Computed values

formula, system, method, remark, harmonic free energy of adsorption at 10 Pa (200 °C) [eV], harmonic free energy of adsorption at 10 Pa (300 °C) [eV], harmonic free energy of adsorption at 10 Pa (400 °C) [eV]
MoOCl on tetragonal MoSi₂(112) with Si termination, -, rev-vdW-DF2, this method missed its lab check on binding energies, -4.22, -3.93, -3.64
IrCl(CO)3 adsorbed on Ir(111), -, optB88-vdW//rev-vdW-DF2, the same calculation in rev-vdW-DF2 missed its lab check on binding energies, -1.81, -1.52, -1.23
Si₂H₆ adsorbate on Mo(321), -, optB88-vdW//rev-vdW-DF2, "the same calculation in rev-vdW-DF2 missed its lab check on binding energies; some starts fell apart, so it may be short-lived", -1.36, -1.10, -0.85
NH₃ on the Si-terminated C49-TiSi₂(021) surface (a < c < b), -, optB88-vdW//rev-vdW-DF2, the same calculation in rev-vdW-DF2 missed its lab check on binding energies, 0.45, 0.68, 0.91
CH₃NH₂ on Al/Rh-terminated RhAl(110), -, rev-vdW-DF2, this method missed its lab check on binding energies, 0.17, 0.42, 0.66
AlH2(Me-amd) adsorbed on Rh(111), "Me-amd: N,N'-dimethylacetamidinate", rev-vdW-DF2, "this method missed its lab check on binding energies; a bond is so stretched that an adsorbate may be little more than its pieces; some starts fell apart, so it may be short-lived", -2.37, -2.12, -1.86
"Si₃H₈/NiSi(010) (Ni/Si-terminated, axis convention b < a < c)", -, r²SCAN+rVV10//rev-vdW-DF2, "the same calculation in rev-vdW-DF2 missed its lab check on binding energies; an adsorbate has partly split; some starts fell apart, so it may be short-lived", -0.48, -0.19, 0.10
H₂O adsorbate on Ru(101̄1), -, r²SCAN+rVV10//rev-vdW-DF2, the same calculation in rev-vdW-DF2 missed its lab check on binding energies, 0.28, 0.49, 0.69
CH3NH2 adsorbed on W(110), -, optB88-vdW//rev-vdW-DF2, the same calculation in rev-vdW-DF2 missed its lab check on binding energies, -0.15, 0.10, 0.34
"CH₂CCH₂/δ-Ni₂Si(100) (Ni-terminated, axes b < a < c)", -, RPBE//rev-vdW-DF2, the same calculation in rev-vdW-DF2 missed its lab check on binding energies, 0.42, 0.68, 0.94
Al(CH₃CH(CH₂)CH₃)2Cl/Al₃Ti(110) (Al-terminated), -, r²SCAN+rVV10//rev-vdW-DF2, "the same calculation in rev-vdW-DF2 missed its lab check on binding energies; some starts fell apart, so it may be short-lived", -0.12, 0.18, 0.48
C₂H₆ adsorbate on Ni(111), -, r²SCAN+rVV10//rev-vdW-DF2, the same calculation in rev-vdW-DF2 missed its lab check on binding energies, 0.64, 0.83, 1.01